Computed values

Crystal; Symmetry; Case; Theory; Ionisation energy [eV]
BeZnS2; -; (010) film, about 7 Å thick ({110} on the underlying cubic axes), with Te for the outermost S; PBEsol+D3(BJ); 5.18
Sr2BiI; R-3m; (11-20) surface, 7.3 Å film; HSE06; 3.69
Mn3PtS8; R-3m; sheet, 1 layer; LDA; 6.03
BiCuO2 (010); C2/m; 7.2 Å film; r2SCAN; 4.55
SnGeSe4; C2/c; sheet, 2 layers; LDA; 6.00
HSSc (11-20); P-6m2; 8.7 Å film; r2SCAN; 5.40
AlCuSTe (010); Cc; 4.0 Å film; HSE06; 6.12
Pb3S2Sn2Te3 (010); Cm; 4.4 Å film; PBEsol; 4.65